Q: What does DFT (r2SCAN) give for rhombohedral Ni$_{12}$BaP$_6$ (R$\bar{3}$m)?
A: The plasma energy is 2.24 eV, the r.m.s. Fermi speed is 1.93 ×10⁵ m/s, the interconnect figure of merit ρλ is 21.3 ×10⁻¹⁶ Ω m², the lowest free-carrier plasma energy is 2.13 eV, the largest principal plasma frequency is 2.30 eV and the product of bulk resistivity and mean free path (ρ$_{0λ}$) along the optimal axis is 20.5 ×10⁻¹⁶ Ω m².

Q: What does DFT (r2SCAN) give for trigonal Zr$_2$InBa$_3$O$_9$ (P$\bar{3}$m1)?
A: The plasma energy is 1.44 eV, the r.m.s. Fermi speed is 1.58 ×10⁵ m/s, the interconnect figure of merit ρλ is 40.1 ×10⁻¹⁶ Ω m², the lowest free-carrier plasma energy is 1.36 eV, the largest principal plasma frequency is 1.48 eV and the product of bulk resistivity and mean free path (ρ$_{0λ}$) along the optimal axis is 38.8 ×10⁻¹⁶ Ω m².

Task: estimate the DFT (r2SCAN) result for monoclinic PtPdCa$_3$ (P2$_1$/c).
Answer: plasma energy 2.13 eV, r.m.s. Fermi speed 3.44 ×10⁵ m/s, interconnect figure of merit ρλ 40.5 ×10⁻¹⁶ Ω m², lowest free-carrier plasma energy 1.98 eV, largest principal plasma frequency 2.21 eV and product of bulk resistivity and mean free path (ρ$_{0λ}$) along the optimal axis 37.7 ×10⁻¹⁶ Ω m²

Q: What does DFT (r2SCAN) give for orthorhombic InMgBa$_2$ (Imm2)?
A: The plasma energy is 2.82 eV, the r.m.s. Fermi speed is 4.76 ×10⁵ m/s, the interconnect figure of merit ρλ is 31.9 ×10⁻¹⁶ Ω m², the lowest free-carrier plasma energy is 1.78 eV, the largest principal plasma frequency is 3.90 eV and the product of bulk resistivity and mean free path (ρ$_{0λ}$) along the optimal axis is 19.0 ×10⁻¹⁶ Ω m².

Task: estimate the DFT (r2SCAN) result for monoclinic AuMg$_3$Sr (P2$_1$/m).
Answer: plasma energy 4.31 eV, r.m.s. Fermi speed 5.86 ×10⁵ m/s, interconnect figure of merit ρλ 17.1 ×10⁻¹⁶ Ω m², lowest free-carrier plasma energy 3.81 eV, largest principal plasma frequency 5.08 eV and product of bulk resistivity and mean free path (ρ$_{0λ}$) along the optimal axis 13.2 ×10⁻¹⁶ Ω m²

Task: estimate the DFT (r2SCAN) result for trigonal Ni$_6$CaB$_4$ (P$\bar{3}$m1).
Answer: plasma energy 3.26 eV, r.m.s. Fermi speed 3.07 ×10⁵ m/s, interconnect figure of merit ρλ 14.8 ×10⁻¹⁶ Ω m², lowest free-carrier plasma energy 3.00 eV, largest principal plasma frequency 3.38 eV and product of bulk resistivity and mean free path (ρ$_{0λ}$) along the optimal axis 13.9 ×10⁻¹⁶ Ω m²

Q: What does DFT (r2SCAN) give for tetragonal Ga$_5$Rh$_4$Nb (P4/mmm)?
A: The plasma energy is 3.80 eV, the r.m.s. Fermi speed is 5.10 ×10⁵ m/s, the interconnect figure of merit ρλ is 19.2 ×10⁻¹⁶ Ω m², the lowest free-carrier plasma energy is 3.26 eV, the largest principal plasma frequency is 4.04 eV and the product of bulk resistivity and mean free path (ρ$_{0λ}$) along the optimal axis is 16.1 ×10⁻¹⁶ Ω m².

Q: What does DFT (r2SCAN) give for Y3MgAu4 (R-3m)?
A: The plasma energy is 4.33 eV, the r.m.s. Fermi speed is 5.98 ×10⁵ m/s, the interconnect figure of merit ρλ is 16.8 ×10⁻¹⁶ Ω m², the lowest free-carrier plasma energy is 4.00 eV, the largest principal plasma frequency is 4.48 eV and the product of bulk resistivity and mean free path (ρ$_{0λ}$) along the optimal axis is 15.6 ×10⁻¹⁶ Ω m².

Q: What does DFT (r2SCAN) give for Y2PtSe (Cmcm)?
A: The plasma energy is 3.15 eV, the r.m.s. Fermi speed is 3.75 ×10⁵ m/s, the interconnect figure of merit ρλ is 21.3 ×10⁻¹⁶ Ω m², the lowest free-carrier plasma energy is 1.78 eV, the largest principal plasma frequency is 3.84 eV and the product of bulk resistivity and mean free path (ρ$_{0λ}$) along the optimal axis is 16.6 ×10⁻¹⁶ Ω m².

Q: What does r2SCAN+rVV10 give for monoclinic RuLa$_4$SeS$_2$ (P2/m)?
A: The plasma energy is 2.67 eV, the r.m.s. Fermi speed is 3.21 ×10⁵ m/s, the interconnect figure of merit ρλ is 24.4 ×10⁻¹⁶ Ω m², the lowest free-carrier plasma energy is 2.16 eV, the largest principal plasma frequency is 3.12 eV and the product of bulk resistivity and mean free path (ρ$_{0λ}$) along the optimal axis is 18.2 ×10⁻¹⁶ Ω m².

Task: estimate the DFT (r2SCAN) result for MgInGa2 (Pmmn).
Answer: plasma energy 8.43 eV, r.m.s. Fermi speed 12.0 ×10⁵ m/s, interconnect figure of merit ρλ 8.77 ×10⁻¹⁶ Ω m², lowest free-carrier plasma energy 7.75 eV, largest principal plasma frequency 9.02 eV and product of bulk resistivity and mean free path (ρ$_{0λ}$) along the optimal axis 8.01 ×10⁻¹⁶ Ω m²

Task: estimate the DFT (r2SCAN) result for cubic CoFeTaSc (F$\bar{4}$3m).
Answer: plasma energy 4.17 eV, r.m.s. Fermi speed 4.79 ×10⁵ m/s, interconnect figure of merit ρλ 13.9 ×10⁻¹⁶ Ω m² and spin polarization of the current 70 %

Task: estimate the DFT (r2SCAN) result for monoclinic Au$_6$Pd$_2$Y (C2/m).
Answer: plasma energy 5.21 eV, r.m.s. Fermi speed 8.29 ×10⁵ m/s, interconnect figure of merit ρλ 15.8 ×10⁻¹⁶ Ω m², lowest free-carrier plasma energy 4.57 eV, largest principal plasma frequency 5.50 eV and product of bulk resistivity and mean free path (ρ$_{0λ}$) along the optimal axis 14.0 ×10⁻¹⁶ Ω m²

Q: What does DFT (r2SCAN) give for HfCoNiPt (Pmmm)?
A: The plasma energy is 3.21 eV, the r.m.s. Fermi speed is 4.32 ×10⁵ m/s, the interconnect figure of merit ρλ is 26.2 ×10⁻¹⁶ Ω m², the lowest free-carrier plasma energy is 2.94 eV, the largest principal plasma frequency is 3.53 eV and the product of bulk resistivity and mean free path (ρ$_{0λ}$) along the optimal axis is 21.8 ×10⁻¹⁶ Ω m².

Task: estimate the DFT (r2SCAN) result for Nb2NiAu (P4/mmm).
Answer: plasma energy 5.81 eV, r.m.s. Fermi speed 5.47 ×10⁵ m/s, interconnect figure of merit ρλ 8.82 ×10⁻¹⁶ Ω m², lowest free-carrier plasma energy 4.84 eV, largest principal plasma frequency 6.24 eV and product of bulk resistivity and mean free path (ρ$_{0λ}$) along the optimal axis 7.39 ×10⁻¹⁶ Ω m²

Task: estimate the DFT (r2SCAN) result for tetragonal SnPd$_3$Ca$_2$Ge$_4$ (P$\bar{4}$m2).
Answer: plasma energy 4.32 eV, r.m.s. Fermi speed 6.47 ×10⁵ m/s, interconnect figure of merit ρλ 18.0 ×10⁻¹⁶ Ω m², lowest free-carrier plasma energy 3.41 eV, largest principal plasma frequency 4.72 eV and product of bulk resistivity and mean free path (ρ$_{0λ}$) along the optimal axis 15.8 ×10⁻¹⁶ Ω m²

Task: estimate the DFT (r2SCAN) result for tetragonal PdIrSc$_2$ (P4/mmm).
Answer: plasma energy 5.27 eV, r.m.s. Fermi speed 6.21 ×10⁵ m/s, interconnect figure of merit ρλ 12.0 ×10⁻¹⁶ Ω m², lowest free-carrier plasma energy 4.35 eV, largest principal plasma frequency 6.74 eV and product of bulk resistivity and mean free path (ρ$_{0λ}$) along the optimal axis 8.13 ×10⁻¹⁶ Ω m²

Q: What does DFT (r2SCAN) give for hexagonal Mn$_2$MgC (P6$_3$/mmc)?
A: The plasma energy is 2.82 eV, the r.m.s. Fermi speed is 2.97 ×10⁵ m/s, the interconnect figure of merit ρλ is 20.1 ×10⁻¹⁶ Ω m², the lowest free-carrier plasma energy is 1.44 eV, the largest principal plasma frequency is 3.31 eV and the product of bulk resistivity and mean free path (ρ$_{0λ}$) along the optimal axis is 15.3 ×10⁻¹⁶ Ω m².

Task: estimate the DFT (r2SCAN) result for hexagonal PdNi$_3$LaB (P6/mmm).
Answer: plasma energy 3.55 eV, r.m.s. Fermi speed 3.98 ×10⁵ m/s, interconnect figure of merit ρλ 16.9 ×10⁻¹⁶ Ω m², lowest free-carrier plasma energy 2.46 eV, largest principal plasma frequency 5.07 eV and product of bulk resistivity and mean free path (ρ$_{0λ}$) along the optimal axis 9.21 ×10⁻¹⁶ Ω m²

Q: What does DFT (r2SCAN) give for tetragonal IrBaN (P4$_2$/mmc)?
A: The plasma energy is 5.08 eV, the r.m.s. Fermi speed is 7.82 ×10⁵ m/s, the interconnect figure of merit ρλ is 15.8 ×10⁻¹⁶ Ω m², the lowest free-carrier plasma energy is 2.16 eV, the largest principal plasma frequency is 6.03 eV and the product of bulk resistivity and mean free path (ρ$_{0λ}$) along the optimal axis is 11.6 ×10⁻¹⁶ Ω m².

Q: What does DFT (r2SCAN) give for orthorhombic Au$_6$Cu$_5$Pd (Cmmm)?
A: The plasma energy is 6.94 eV, the r.m.s. Fermi speed is 9.77 ×10⁵ m/s, the interconnect figure of merit ρλ is 10.5 ×10⁻¹⁶ Ω m², the lowest free-carrier plasma energy is 6.92 eV, the largest principal plasma frequency is 6.98 eV and the product of bulk resistivity and mean free path (ρ$_{0λ}$) along the optimal axis is 10.1 ×10⁻¹⁶ Ω m².

Task: estimate the DFT (r2SCAN) result for tetragonal Pt$_2$CoV (P4/mmm).
Answer: plasma energy 4.46 eV, r.m.s. Fermi speed 3.90 ×10⁵ m/s, interconnect figure of merit ρλ 10.6 ×10⁻¹⁶ Ω m², lowest free-carrier plasma energy 4.14 eV, largest principal plasma frequency 4.61 eV and product of bulk resistivity and mean free path (ρ$_{0λ}$) along the optimal axis 10.3 ×10⁻¹⁶ Ω m²

Task: estimate the DFT (r2SCAN) result for tetragonal Zn$_2$PtIrCo$_2$Ti$_2$ (P$\bar{4}$m2).
Answer: plasma energy 3.45 eV, r.m.s. Fermi speed 4.54 ×10⁵ m/s, interconnect figure of merit ρλ 19.8 ×10⁻¹⁶ Ω m², lowest free-carrier plasma energy 3.41 eV, largest principal plasma frequency 3.53 eV and product of bulk resistivity and mean free path (ρ$_{0λ}$) along the optimal axis 19.5 ×10⁻¹⁶ Ω m²

Task: estimate the DFT (r2SCAN) result for La5Zn2Bi (I4/mcm).
Answer: plasma energy 1.91 eV, r.m.s. Fermi speed 2.43 ×10⁵ m/s, interconnect figure of merit ρλ 35.3 ×10⁻¹⁶ Ω m², lowest free-carrier plasma energy 1.68 eV, largest principal plasma frequency 2.30 eV and product of bulk resistivity and mean free path (ρ$_{0λ}$) along the optimal axis 26.8 ×10⁻¹⁶ Ω m²